zinc-doped GaAs with a dopant concentration of 10^17.9 cm⁻³, annealed at 425 °C after growth at 1000 °C, an anion share of 0.7 and a hydrogen partial pressure of 10^−1.5 bar
functional: our DFT code (r2SCAN)
log₁₀ of the hole density in cm⁻³: 17.83
log10 of the compensating charge concentration in cm⁻³: 14.87
log₁₀(solubility/cm⁻³): 20.83
supersaturation (μ − μ$_{sat}$): -1.48 eV

4H polytype of SiC containing 10^17.7 Al dopant atoms/cm³ after 2200 °C growth in a 10^−2.5 bar hydrogen ambient with anion share 1 followed by annealing at 1950 °C
functional: VASP (PBEsol with hybrid band edges)
remark: hydrogen from H2 or its compound with the anion, whichever gives it the lower chemical potential
log₁₀ of the hole density in cm⁻³: 15.64
log10 of the compensating charge concentration in cm⁻³: 15.04
log₁₀(solubility/cm⁻³): 20.36
supersaturation (μ − μ$_{sat}$): -1.90 eV

Cu/Cl co-doped ZnTe (Cu: 10^15.87 cm⁻³, Cl: 10^16 cm⁻³, growth temperature: 1000 °C, anion share: 1)
functional: our DFT code (r2SCAN)
log₁₀ of the hole density in cm⁻³: 19.47
E$_{A}$ − E$_{V}$: 0.0873 eV
log₁₀(solubility/cm⁻³): 20.68
supersaturation (μ − μ$_{sat}$): -0.360 eV

GaP, doped with 10^17.3 cm⁻³ Be, grown at 750 °C with anion share 0.45
functional: HSE (33% exact exchange) defect energies in mass action
log₁₀ of the hole density in cm⁻³: 17.26
supersaturation (μ − μ$_{sat}$): -0.611 eV